First-principles data

compound & symmetry & case & method & remark & binding energy of one added He atom [eV] & volume that one added He atom takes up [Å³] \\
\hline
NbP$_{2}$ & #12 & interstitial He & r2SCAN & in a cell of 18 atoms & -2.66 & 6.1 \\